{"formula": "Y4O4S3", "sg": "Amm2", "case": "temperature: 300", "xc": "HSE06", "lattice thermal conductivity along the c axis at 300 K (BTE, HSE06) [W/m-K]": 3.51}
{"formula": "Rh3CrO6", "sg": "R-3", "xc": "HSE06", "calculated band gap [eV]": 2.99}
{"formula": "VP2", "sg": "C2/m", "xc": "r2SCAN", "heat of formation [eV per atom]": -0.66}
{"formula": "Cr4CoMgO8", "sg": "F-43m", "xc": "r²SCAN+U", "net magnetization [μB per atom]": 0.00}